DFT results

compound; space group; system; method; result
Ca2Nb2O7; P21; -; r2SCAN meta-GGA; "shortest Nb–O bond length 1.80 Å; shortest Ca–O bond length 2.30 Å"
(100)-oriented Rh3Te2 surface; Cmcm; terminated by Rh3Te2 over Rh3Te2; r2SCAN meta-GGA; displacement of surface rhodium atoms away from the middle of the slab -0.24 Å
LaSbP (P content 51.1%); Fm-3m; configurationally random alloy; r²SCAN+rVV10; "mean nearest-neighbour La–Sb distance 3.21 Å; mean nearest-neighbour La–P distance 3.08 Å"
(10-10)-oriented SnCdEu surface; P6_3mc; terminated by half a layer of Eu over CdSn; r2SCAN meta-GGA; tensile surface stress τ averaged over in-plane directions 0.0 N/m